Computed values

r2SCAN+U gives the (10-11) surface of trigonal Ga5MnLa3O14 in #150 (outermost layer a half layer of Ga, subsurface 2 O, from the bulk band edges) a conduction band minimum below the vacuum level of 3.24 eV.
r2SCAN+rVV10 gives the (110) surface of monoclinic PbSe2 in #12 (outermost layer Se, subsurface Pb, from the bulk band edges) a conduction band minimum below the vacuum level of 4.63 eV.
r2SCAN+U gives the (101) surface of orthorhombic VO in #59 (outermost layer VO, subsurface VO, from the bulk band edges) a conduction band minimum below the vacuum level of -0.05 eV.
r2SCAN+rVV10 gives the (001) surface of tetragonal LuOBr in #129 (outermost layer Br, subsurface Lu, from the bulk band edges) a conduction band minimum below the vacuum level of 2.65 eV.
HSE06 predicts that the (101) surface of tetragonal VTe4 in #124 (outermost layer Te, subsurface Te and V, from the bulk band edges) has a conduction band minimum below the vacuum level of 4.82 eV.
r2SCAN+rVV10 gives the (102) surface of MgMnGa4Se8 in P-4 (ending in MnGa2Se3 over Se, from the bulk band edges) a conduction band minimum below the vacuum level of 4.09 eV.
HSE06 predicts that the (010) surface of fergusonite TaLuO4 in #15 (outermost layer 2 O, subsurface Lu, from the bulk band edges) has a conduction band minimum below the vacuum level of 3.04 eV.
r2SCAN+rVV10 predicts that the (001) surface of triclinic C20H44Li2N4 in #2 (outermost layer H, subsurface H (out of CH2), CH (out of CH2), H (out of CH2), CH, CH (out of CH2) and 2 H, from the bulk band edges) has a conduction band minimum below the vacuum level of 0.49 eV.
HSE06 gives the (103) surface of orthorhombic BiSbSe3 in #62 (outermost layer Se, subsurface Se, Se, BiSb (out of BiSbSe) and BiSbSe, from the bulk band edges) a conduction band minimum below the vacuum level of 4.17 eV.
HSE06 predicts that the (100) surface of YVO4 in I41/amd (ending in O over YVO2, from the bulk band edges) has a conduction band minimum below the vacuum level of 4.19 eV.
r2SCAN+rVV10 gives the (11-2) surface of monoclinic C10H8Br4CdN2 in #14 (outermost layer Br (out of HBr2), subsurface C3H3Br (out of C5H4Br), C2NH2 (out of C3NH2), CdC3H2Br (out of CdC4H2Br2), C2NH (out of C3NH2), C5H3Br (out of C5H4Br) and N, from the bulk band edges) a conduction band minimum below the vacuum level of 3.14 eV.
r2SCAN+rVV10 predicts that the (010) surface of CsBiGeS4 in P21/c (ending in half a plane of S over half a plane of S, S, Bi, Ge, Cs2S2, Ge, Bi, S and 2 S, from the bulk band edges) has a conduction band minimum below the vacuum level of 3.94 eV.
r2SCAN predicts that the (001) surface of tetragonal Cu3Sr2O4Cl2 in #139 (outermost layer a half layer of Cl, subsurface Sr, from the bulk band edges) has a conduction band minimum below the vacuum level of 4.82 eV.
r2SCAN+rVV10 predicts that the (101) surface of chalcopyrite-ordered In0.5Ga0.5As (outermost layer a half layer of As, subsurface In, from the bulk band edges) has a conduction band minimum below the vacuum level of 4.32 eV.
r2SCAN gives the (110) surface of cubic Zn4B6O12S in #217 (outermost layer a half layer of B, subsurface 2 O, from the bulk band edges) a conduction band minimum below the vacuum level of 3.17 eV.
HSE06 gives the (111) surface of monoclinic Cs3NpO4(OH)2·3H2O in #15 (outermost layer H (out of OH), subsurface O (out of OH), H (out of OH), CsH, H, O (out of OH) and OH, from the bulk band edges) a conduction band minimum below the vacuum level of 2.00 eV.
HSE06 gives the (10-12) surface of ScAl3C3 in P63/mmc (ending in half a plane of C over Al, from the bulk band edges) a conduction band minimum below the vacuum level of 3.79 eV.
r2SCAN gives the (10-11) surface of rhombohedral Ba7SnB6O18 in #148 (outermost layer BO, subsurface BaO2, from the bulk band edges) a conduction band minimum below the vacuum level of 1.46 eV.
HSE06 predicts that the (110) surface of tetragonal V5Cs2O13 in #107 (outermost layer O, subsurface O, a half layer of Cs, V and 2 O, from the bulk band edges) has a conduction band minimum below the vacuum level of 4.11 eV.
r2SCAN gives the (311) surface of rocksalt MgSe (outermost layer a half layer of Mg, subsurface Se, from the bulk band edges) a conduction band minimum below the vacuum level of 2.67 eV.
r2SCAN gives the (100) surface of orthorhombic BaCuPO4F in #19 (outermost layer O, subsurface O, from the bulk band edges) a conduction band minimum below the vacuum level of 5.08 eV.
HSE06 gives the (11-26) surface of rhombohedral WO3 in #167 (outermost layer a half layer of O, subsurface a half layer of W, a half layer of O and O, from the bulk band edges) a conduction band minimum below the vacuum level of 7.03 eV. When WO3 (P21/c) is measured, the electron affinity is 6.4 eV.
r2SCAN predicts that the (010) surface of Sr2YOsO6 in P21/c (ending in O over O and Sr, from the bulk band edges) has a conduction band minimum below the vacuum level of 3.74 eV.
HSE06 predicts that the (100) surface of rocksalt NaH (outermost layer NaH, subsurface NaH, from the bulk band edges) has a conduction band minimum below the vacuum level of 0.15 eV.